Simulation summary

We ran MACE-MPA-0 (machine-learned potential) on the titanium aluminum nitride TiAlN (space group P31m) and found that its formation energy per atom is -0.92 eV/atom.
We ran optB86b-vdW on NbMoS2Se2 (space group Pm) (remark: doubtful: it includes the strain energy of another functional's geometry) and found that its formation energy per atom is -0.94 eV/atom.
When the copper iron phosphide CuFeP (space group P-62m) is calculated with LDA, the net spin moment is 0.61 μ_B/atom.
We ran r²SCAN on SiC (space group Cm) and found that its shortest interatomic distance involving Si is 1.837 angstrom.
When the Zr-Hf-Cu compound ZrHfCu2 (space group Pmma) is calculated with GGA-PBEsol, the density of states at the Fermi level is 0.898 states/eV per atom.
We ran GGA-PBE on the Mg-Li-Sn compound MgLiSn (space group F-43m) (remark: without LO-TO splitting) and found that its highest phonon wavenumber at q = 0 (without LO–TO splitting) is 370 1/cm.
When Ge3BiGaTe6 (space group R3m) is calculated with rev-vdW-DF2, the atomic volume is 28.8 Å³ per atom.
When the niobium aluminum antimonide Nb6AlSb (space group Pm-3) is calculated with PET-OMAD-S (machine-learned potential), the atomic volume is 17.6 Å³ per atom.